Simulation summary

Formula  Symmetry  System  Functional  Remark  Result
theta-aluminium oxide  -  Pd_i, in the lowest form on its migration path  HSE06  a rival form or path lies close; not checked against measurements  relaxation volume (charge +2, Fermi level at the valence band top) 15.0 Å³; relaxation volume (charge +2, Fermi level at the conduction band bottom) 29.5 Å³
aluminium nitride  -  Sc_Al-Sc_Al pair, in its lowest form at each charge  HSE06  not checked against measurements  relaxation volume (charge -1, Fermi level at the valence band top) 16.5 Å³; relaxation volume (charge -1, Fermi level at the conduction band bottom) 9.5 Å³; slope of the formation energy with tensile biaxial strain in the (001) plane (charge -1, Fermi level at the valence band top) -456 meV/%; slope of the formation energy with tensile strain under uniaxial stress along [100] (charge -1, Fermi level at the valence band top, minimum over orientations) -170 meV/%; slope of the formation energy with tensile strain under uniaxial stress along [100] (charge -1, Fermi level at the valence band top, maximum over orientations) -145 meV/%
zirconium(IV) silicate  No. 141  Al_Si-N_O pair, in its lowest form at each charge  DD-r²SCAN  not checked against measurements  relaxation volume (charge +3, Fermi level at the valence band top) 8.0 Å³; relaxation volume (charge +3, Fermi level at the conduction band bottom) 20.8 Å³
rutile germanium oxide  -  Si_Ge-v_O pair, in its lowest form at each charge  DD-r²SCAN  not checked against measurements  relaxation volume (charge +2, Fermi level at the valence band top) -0.6 Å³; relaxation volume (charge +2, Fermi level at the conduction band bottom) 16.1 Å³; slope of the formation energy with tensile biaxial strain in the (001) plane (charge +2, Fermi level at the valence band top) -2 meV/%; slope of the formation energy with tensile strain under uniaxial stress along [100] (charge +2, Fermi level at the valence band top) 0 meV/%